{"formula": "ScHf3N4", "sg": "R-3m", "xc": "anisotropic Eliashberg theory in r2SCAN", "Tc (anisotropic Eliashberg, r2SCAN) [K]": 7.8}
{"formula": "Mo3C2 (molybdenum carbide)", "sg": "Pnnm", "lab value": "Mo3C2 (hexagonal, P63/mmc): superconducting temperature 8 K", "xc": "anisotropic Eliashberg theory in r2SCAN", "Tc (anisotropic Eliashberg, r2SCAN) [K]": 11.0}
{"formula": "Sr2Pt2Ag intermetallic", "sg": "Immm", "xc": "anisotropic Eliashberg theory in r2SCAN", "Tc (anisotropic Eliashberg, r2SCAN) [K]": 0.0}
{"formula": "Ra4Pb3Sn intermetallic", "sg": "Pmm2", "xc": "anisotropic Eliashberg theory in r2SCAN", "Tc (anisotropic Eliashberg, r2SCAN) [K]": 0.0}
{"formula": "Sc6AsSe5", "sg": "C2/m", "xc": "anisotropic Eliashberg theory in r2SCAN", "Tc (anisotropic Eliashberg, r2SCAN) [K]": 0.5}
{"formula": "ScNiIn", "sg": "P-62m", "xc": "anisotropic Eliashberg theory in r2SCAN", "Tc (anisotropic Eliashberg, r2SCAN) [K]": 3.4}
{"formula": "Zr2TaNb6Pb", "sg": "P4/mmm", "xc": "anisotropic Eliashberg theory in r2SCAN", "Tc (anisotropic Eliashberg, r2SCAN) [K]": 10.9}
{"formula": "CrB-type ScSi", "xc": "anisotropic Eliashberg theory in r2SCAN", "Tc (anisotropic Eliashberg, r2SCAN) [K]": 0.0}
{"formula": "D03 LaMg3", "xc": "anisotropic Eliashberg theory in r2SCAN", "Tc (anisotropic Eliashberg, r2SCAN) [K]": 0.0}
{"formula": "LuScMo2C4", "sg": "P-3m1", "xc": "anisotropic Eliashberg theory in r2SCAN", "Tc (anisotropic Eliashberg, r2SCAN) [K]": 35.1}
{"formula": "TmTa5B12", "sg": "Pmmm", "xc": "anisotropic Eliashberg theory in r2SCAN", "Tc (anisotropic Eliashberg, r2SCAN) [K]": 7.2}
{"formula": "LaBi2", "sg": "C2/m", "xc": "anisotropic Eliashberg theory in r2SCAN", "Tc (anisotropic Eliashberg, r2SCAN) [K]": 0.6}
{"formula": "Tc8RhGe (technetium rhodium germanide)", "sg": "Amm2", "xc": "anisotropic Eliashberg theory in r2SCAN", "Tc (anisotropic Eliashberg, r2SCAN) [K]": 6.5}
{"formula": "BaSn intermetallic", "sg": "Cmcm", "xc": "anisotropic Eliashberg theory in r2SCAN", "Tc (anisotropic Eliashberg, r2SCAN) [K]": 0.0}
{"formula": "ZrB12 (zirconium boride)", "sg": "Fm-3m", "lab value": "superconducting temperature 5.82 K", "xc": "anisotropic Eliashberg theory in r2SCAN", "Tc (anisotropic Eliashberg, r2SCAN) [K]": 5.2}
{"formula": "Ti2Pt9Sn", "sg": "P-3m1", "xc": "anisotropic Eliashberg theory in r2SCAN", "Tc (anisotropic Eliashberg, r2SCAN) [K]": 0.0}